Calculated properties

[PBEsol+DMFT] GdMnSi in P4/nmm, tetragonal: largest screened d-shell local moment in the paramagnetic phase = 1.923 μ_B, maximum short-time (τ = 0) d-shell moment = 2.609 μ_B
[PBEsol+DMFT] CoCr2Se4 in C2/m, monoclinic: largest screened d-shell local moment in the paramagnetic phase = 3.198 μ_B, maximum short-time (τ = 0) d-shell moment = 3.439 μ_B
[PBEsol+DMFT] Mn2Pt5Zn in Pbam: largest screened d-shell local moment in the paramagnetic phase = 3.899 μ_B, maximum short-time (τ = 0) d-shell moment = 4.008 μ_B
[PBEsol+DMFT] FePt2, (10-10) film, about 13 Å thick: largest screened d-shell local moment in the paramagnetic phase = 2.915 μ_B, maximum short-time (τ = 0) d-shell moment = 3.045 μ_B
[PBEsol+DMFT] Ti6CoSe2 in P-62m, (10-10) surface, 11.9 Å film: largest screened d-shell local moment in the paramagnetic phase = 0.657 μ_B, maximum short-time (τ = 0) d-shell moment = 1.755 μ_B, quasiparticle mass enhancement factor m*/mb = 1.446
[PBEsol+DMFT] RbBaRhF6 in F-43m, cubic, F-site Cl (Cl(F)), Cl doping level: 16.7%: largest screened d-shell local moment in the paramagnetic phase = 0.000 μ_B, maximum short-time (τ = 0) d-shell moment = 0.874 μ_B
[PBEsol+DMFT] Nb2GaC MAX phase in P63/mmc: largest screened d-shell local moment in the paramagnetic phase = 0.032 μ_B, maximum short-time (τ = 0) d-shell moment = 1.695 μ_B
[PBEsol+DMFT] Fe3Al in P4/mmm, Mo substituting for Fe (next to 4 Al and 10 Fe), 1 in 24: largest screened d-shell local moment in the paramagnetic phase = 1.979 μ_B, maximum short-time (τ = 0) d-shell moment = 2.401 μ_B